Calculated properties

According to DFT-r2SCAN, AgMgInSe3 (Cm) (remark: without LO-TO splitting) has a highest Γ-point phonon frequency of 295 cm^-1.